Computed values

Calculations on gaseous BCl3(NH3) (name: amminetrichloroboron) with binary-encounter-Bethe (BEB) theory on Hartree-Fock orbitals with an ωB97M-V threshold (remark: this method missed its lab check) yield a peak total electron-impact ionization cross section of 14.1 Å². With r²SCAN, we obtain for Rh dissolved in AlOs (Pm-3m) (chemical-potential range limited by precipitation of the pure elements or by vacancies forming spontaneously, without other compounds as competing phases) (remark: this method missed its lab check) an equilibrium activation energy of diffusion by Os vacancies, from its most stable site (Os-rich) of 4.30 eV and an equilibrium activation energy of diffusion by Os vacancies, from its most stable site (Al-rich) of 3.42 eV. Calculations on a rearranged form of bare monoclinic HfO2(001), after adsorbing 11.4 HBr per nm² (1.05 nm² cell) with r2SCAN+rVV10 (remark: a rebuilt layer, which a real surface needn't reach; from a provisional projection) yield a mean ICOHP of the intact back bonds to Hf before the modification (surface O bonded to 1 H of the added atoms) of -5.83 eV and a mean ICOHP of the intact back bonds to Hf after the modification (surface O bonded to 1 H of the added atoms) of -4.49 eV. With HSE06, we obtain for S on Si's site with added H near the interface of pseudomorphic Si0.75Ge0.25 on Si(001) (in the silicon, 3.4 Å away from interface 1) (remark: one site in one model) a net spin moment (charge state 0) of 1 μB and a largest Hirshfeld spin of one atom, on Si (charge state 0) of 0.11 μB. Calculations on the band of the Al-O stretch of OH2 bonded to Al (mixed with the motion of the slab's own bonds; 3 modes per cell) on (3 OH + H<sub>2</sub>O)/AlN(0001) with one adsorbate atop every surface Al (cell area 1.0 nm²) with rev-vdW-DF2 (remark: the slab has an unscreened polarization field) yield a mean length of the stretching bonds of 1.861 Å. With HSE06 on r2SCAN geometries, we obtain for an O atom (bonded to 3 In and 1 Ga at 2.07 to 2.27 Å) in amorphous In-Ga-Zn-O (In:Ga:Zn = 3:2:1) (defect-free, melt-quenched sample 7) (remark: such values missed their lab check; a learned potential made the glass) a quadrupole coupling C_Q of ¹⁷O of 2.88 MHz. Calculations on gaseous Nb(CF3)Cl4 (name: tetrachloro(trifluoromethyl)niobium) with ωB97X-D3(BJ) yield a zero-point energy of 0.531 eV. With HSE06 ΔSCF on r2SCAN geometries, we obtain for a Ga atom (with a share of the trapped electrons; neighbours O at 1.94, 1.95, 1.97 and 2.19 Å; nearest metal In at 2.81 Å; 1.69 Å from the defect) at an O vacancy with one H 2.6 Å away (charge -1; as H on metal; the missing O was bonded to 3 In and 1 Zn; the metals nearest to the vacant site are Ga at 1.7 Å, In at 1.7 Å, In at 2.5 Å, In at 2.9 Å and Zn at 3.2 Å) in amorphous In-Ga-Zn-O (In:Ga:Zn = 4:1:1) (remark: not checked against measurements; a learned potential made the glass; metals trap two of the electrons, and in HSE06 such forms are almost never as stable as charge +1; without the cell's charged background, about 0.2 eV higher per unit of positive charge) a core-level Ga 2p binding-energy shift (relative to its element's mean in the defect-free film) of -0.44 eV. With r2SCAN+rVV10, we obtain for the band of the rock of CH2 bonded to two C (the higher in wavenumber of 2 such; one mode per cell) at the reacting site after the step Ru(chd)(CO)3 → Ru(chd)(CO)2* + CO (chd = 1,3-cyclohexadiene) on α-cristobalite SiO<sub>2</sub>(101) with a single-silanol density of 4.9 nm⁻² (cell area 1.6 nm²) (remark: not checked against measurements; the product may have lower forms) an infrared intensity (per cell, field normal to the surface) of 0.0 km/mol. With r²SCAN, we obtain for an H atom (neighbours Ga at 1.79 Å (which has 4 O), Zn at 2.03 Å (4 O), In at 2.20 Å (5 O); nearest O at 2.51 and 2.55 Å) at an O vacancy holding one H (charge +1; as H on metal; the missing O was bonded to 1 In, 1 Ga and 1 Zn; nearest metals Ga at 1.8 Å, Zn at 2.0 Å, In at 2.2 Å, In at 3.3 Å and In at 3.7 Å) in amorphous In-Ga-Zn-O (In:Ga:Zn = 10:1:1) (remark: such values missed their lab check, which had only other elements; a learned potential made the glass; the structure isn't a minimum in HSE06) a quadrupole coupling C_Q of ²H of 0.040 MHz and a field-gradient asymmetry η of 0.56. Calculations on interstitial Pt in zinc-blende InP (F-43m) (neutral) with r2SCAN + T-matrix (remark: not checked against measurements; rough, as an atom is too loosely held to be harmonic) yield a lowest resonant phonon-scattering frequency (sharp or broad, from the scattering phase shifts) of 0.58 THz. Calculations on F on O's site next to La on Zr's site in monoclinic ZrO2 (P21/c) (charge +1, spin 1/2, on the O site with 3 Zr at a mean 2.09 Å, about C1 symmetry, nucleus: La with 6 O at 2.29 to 2.44 Å and 1 F at 2.32 Å, part of the defect, 2.36 Å from the atom with the most spin) with PBEsol on HSE06 geometries (remark: a lower, rearranged state exists; the isotropic part lacks core polarization) yield an isotropic ¹³⁹La hyperfine coupling a of 85.1 MHz and an axial ¹³⁹La hyperfine coupling b (A∥ = a + 2b) of 45.4 MHz. With HISS, we obtain for Si_Ga defect near the interface between amorphous Al<sub>2</sub>O<sub>3</sub> and the amorphous InGa<sub>3</sub>Zn<sub>2</sub>O<sub>8</sub> beneath it (0.3 Å into the amorphous InGa3Zn2O8 from interface 1, at a site bonded to 4 O, Fermi level at the VBM of amorphous InGa3Zn2O8, against Si and α-Ga) (remark: one site in one model; a hybrid's energy for a metal is a doubtful reference; not checked against measurements) a formation energy (charge +1) of -5.68 eV. With optB88-vdW//rev-vdW-DF2, we obtain for O<sub>3</sub> adsorbed on Ru(10-15) precovered with 2,3-dimethylbutadiene at 1.2 molecules per nm² (1.69 nm² cell, dmbd: 2,3-dimethylbutadiene) (remark: the same calculation in rev-vdW-DF2 missed its lab check on clean surfaces; includes a transfer of charge that depends on the cell, and is probably overstated; an adsorbed state may be short-lived; only a state on top of the layer, and a chemisorbed one may have been missed; it may split as it lands) an adsorption energy (negative if bound) of -0.80 eV. With CCSD(T)//ωB97X-D3(BJ), we obtain for the metathesis reaction HfCl<sub>4</sub> + Ga(CH<sub>3</sub>)<sub>3</sub> → Hf(CH<sub>3</sub>)Cl<sub>3</sub> + Ga(CH<sub>3</sub>)<sub>2</sub>Cl in the gas phase (remark: not checked against measurements) a reaction enthalpy at 298 K of 38.7 kJ/mol. Calculations on the aqueous conversion of [Zn(C6H8N3O2)(H2O)3]⁺ (octahedral, singlet, ligand bound by 1 amine N, 1 carboxyl O and 1 ring N, protonated at ring N) to [Zn(C6H8N3O2)(H2O)2]⁺ (square pyramidal, singlet, ligand bound by 1 amine N, 1 carboxyl O and 1 ring N, protonated at ring N) (balanced by liquid water; ligand, in any protonation state: L-histidinate) with ωB97M-V/SMD//B3LYP-D4 with no outer waters (remark: not checked against measurements) yield a standard Gibbs energy change at 25 °C of 2.7 kJ/mol. Calculations on Mo-site Si in MoP (P-6m2) with optB86b-vdW on r2SCAN geometries (remark: not checked against measurements) yield a solution energy (against bulk Si and bulk Mo) of 3.77 eV. Calculations on layered hexagonal (held flat) AlN with C on 4.17% of the anion sites and O on 4.17% of the anion sites (relaxed lattice, Al<sub>48</sub>C<sub>2</sub>N<sub>44</sub>O<sub>2</sub> simulation cell) with r2SCAN+rVV10 (remark: not checked against measurements) yield a lattice constant a of 3.292 Å and a lattice constant c of 4.157 Å. With r²SCAN, we obtain for the Zn-vacancy pair (Zn<sub>Ga</sub>–Vac<sub>Ga</sub>) in wurtzite GaN (P6<sub>3</sub>mc) (total spin moment of 2 μB in the 0 charge state and 3 μB in the -1 charge state, with a metastable structure in the 0 charge state) (remark: the same atoms are lower as another defect; may be a broken-symmetry spin state; the spin is unsure; such barriers missed their lab check, and real ones can be far lower) a classical capture barrier from the configuration-coordinate curves (electron capture at charge 0) of 2.34 eV, a Marcus capture barrier (electron capture at charge 0) of 2.06 eV and a Marcus capture barrier (hole capture at charge -1) of 0.01 eV. Calculations on the elementary step Mo(acac)3* → Mo(acac)2* + acac* on Mo(110) with 1.1 acac nm⁻² preadsorbed (1.75 nm² cell, acac: acetylacetonate) with optB88-vdW//rev-vdW-DF2 (remark: the same calculation in rev-vdW-DF2 missed its lab check on clean surfaces' barriers; the barrier may be far too high, as the path may not begin at the reactant's lowest pose; the layer rearranges into a higher form than its reference, and a lower one may exist; close to its periodic image, so may depend on the cell's size; the search may have missed a lower arrangement of the layer; no saddle, and the path may rise further) yield an energy of the proposed path's top relative to the gas-phase reactant of -5.35 eV. With RPBE ΔSCF on r2SCAN+rVV10 geometries, we obtain for a C atom (bonded to H and 2 C, and to Si of the surface; one of 2 alike) of intact adsorbed CoCp(CO)2 on clean NiSi(010) (Pnma setting, b the shortest axis) (adsorbate coverage of 0.89 per nm²) (remark: not checked against measurements; the thin slab distorts; the surface is metastable, as it has a lower form; partly dissociated, with a bond stretched by over 18%) a core-level C 1s binding-energy shift (relative to C bonded to H, 2 C and Co in gaseous CoCp(CO)2, after adding the adsorbate-free surface's work function) of -2.40 eV. Calculations on a free-standing (110) film of 6 cation layers cut from tetragonal (P42/nmc) Hf0.5Zr0.5O2 (indexed on a 3.6 × 3.6 × 5.2 Å cell, Hf and Zr in alternate planes, with 1 HF taken up on each face per 26 Å² cell) with HSE06 on r2SCAN+rVV10 geometries (remark: not checked against measurements; the bare film is only metastable; it may have no barrier to the lower form; only metastable) yield an energy change from the bare film (per HF taken up, negative if favorable) of -2.194 eV. With r²SCAN, we obtain for an extra Pd atom in hydrogenated amorphous silicon nitride (SiN:H) with 20% H (charge 0, mean over cells' lowest sites) (remark: not checked against measurements; the glass is a bond-switching model; the guest binds to a flaw of the glass in some cells) a solution energy (against bulk Pd) of 1.09 eV and a solution energy (against a free Pd atom) of -3.00 eV. Calculations on the gas-phase reaction CHCCHCCO → CHCCCCO + H with a collision-limit estimate on CCSD(T)//PBE0-D3(BJ) with Lindemann falloff (remark: not checked against measurements) yield a log10 of an upper bound on the rate constant in s⁻¹ (300 °C, in 100 Pa of N2) of -15.5. With RPBE, we obtain for a single P adatom on W(211) (remark: the same calculation in r2SCAN+rVV10 missed its lab check on barriers) a hopping diffusion barrier in the easiest direction of 0.584 eV and a hopping diffusion barrier in the second easiest direction of 0.963 eV. With r²SCAN, we obtain for Hf diffusing by the vacancy mechanism in NNb<sub>2</sub> (P-31m) (on the Nb sublattice, in a pair with one Nb vacancy) (remark: this method missed its lab check) an activation energy of diffusion at a fixed vacancy concentration of 3.13 eV. Calculations on the La-Cu pair (La<sub>Al</sub>–Cu<sub>i</sub>) in α-Al<sub>2</sub>O<sub>3</sub> (charge 0, spin 1/2, about C1 symmetry, nucleus: Cu with 3 O at 1.95 to 2.00 Å and 1 Al at 2.17 Å, part of the defect and with the most spin) with HSE06 (remark: transition-metal guests' couplings missed their lab check; this charge is never the stable one) yield a principal ⁶³Cu hyperfine value (smallest in size) of 2857 MHz, a principal ⁶³Cu hyperfine value (middle in size) of 2894 MHz, a principal ⁶³Cu hyperfine value (largest in size) of 3052 MHz and a core-polarization part of the isotropic ⁶³Cu hyperfine coupling of 18.0 MHz. Calculations on SiCl4 adsorbed on Si-terminated tetragonal MoSi2(112) precovered with 6.5 Br per nm² (1.24 nm² cell) with optB88-vdW//rev-vdW-DF2 (remark: the same calculation in rev-vdW-DF2 missed its lab check on clean surfaces; the surface itself rearranges; the layer has a lower arrangement that the search missed) yield an adsorption energy (negative if bound) of -0.52 eV and a change in adsorption energy from the clean surface (positive if weaker) of 0.00 eV. Calculations on Co substituting for Cu at the coincidence interface of Al-terminated θ-CuAl<sub>2</sub>(001) with O-terminated α-quartz SiO<sub>2</sub>(0001) (one solute atom per 1.08 nm², with SiO<sub>2</sub> strained 3.5% and -0.4% to fit a 3:5 surface-cell match at 15° rotation) with RPBE (remark: the same calculation in r2SCAN missed its lab check; an idealized interface, with no sites tried inside the SiO2; the partner has distorted; the conductor would break within itself first; the fracture surfaces are metastable; the bare oxygen-rich face may have a lower form) yield a Rice-Wang change in the work of separation per solute atom (negative if embrittling) (solute on the CuAl2 fracture surface) of 0.23 eV. With HSE06, we obtain for Co on Ti's site in anatase TiO2 (I41/amd) (charge +1, spin 1, about Cs symmetry, nucleus: O with 1 Co at 1.80 Å and 2 Ti at 2.20 to 2.40 Å, 1.8 Å from the atom with the most spin) (remark: a lower, rearranged state exists) an isotropic ¹⁷O hyperfine coupling a of -31.8 MHz, an axial ¹⁷O hyperfine coupling b (A∥ = a + 2b) of -63.0 MHz, a quadrupole coupling eQVzz/h of ¹⁷O of -12.1 MHz, a field-gradient asymmetry η of 0.80, a net spin on the atom (in its Voronoi cell) of 0.925 electrons and a net s spin on the atom (in its PAW sphere) of 0.014 electrons. Calculations on orthorhombic antipolar ZrO<sub>2</sub> (space group No. 61, Pbca) containing tin on 6.25% of its cation sites (epitaxially strained to the (001) plane of the polar phase at 0% biaxial strain, in its own lowest-energy orientation, single Zr<sub>30</sub>Sn<sub>2</sub>O<sub>64</sub> SQS) with PBEsol (remark: not checked against measurements) yield an energy relative to the polar Pca21 film of -8.8 meV per formula unit. Calculations on a substrate-free ZrO<sub>2</sub> film with a thickness of 6 cation layers, cut parallel to the (001) plane of the polar Pca21 crystal (P along [001], 1×2 supercell, 2 each of OH⁻ on the (+) polar surface and H⁺ on the (−) polar surface, Zr-site doping with 1 Ca plus 1 O vacancy per 53 Å² supercell, Ca in cation layer 1 counted from the (−) surface) with one-shot HSE06 on r2SCAN+rVV10 orbitals and geometries (remark: not checked against measurements; includes a lasting rearrangement of the host; sensitive to the arrangement of H; the k-mesh can miss a band edge) yield an ionisation energy (polarization's positive face) of 7.32 eV, an ionisation energy (polarization's negative face) of 7.31 eV, an electron affinity (polarization's positive face) of 2.22 eV, an electron affinity (polarization's negative face) of 2.20 eV and a theoretical band gap (counting any surface states) of 5.11 eV.